First-principles data

- Zn4AuCu [P4/mmm], on the lattice of Pd4AuCu: DFT (r2SCAN) resistivity times mean free path, ρλ (along c) 10.04 10⁻¹⁶ Ω m²
- Hg2Zn3Se4Te [R3m], at 4 GPa: MACE-MPA-0 (machine-learned potential) (remark: without LO-TO splitting) highest zone-center phonon 228 cm⁻¹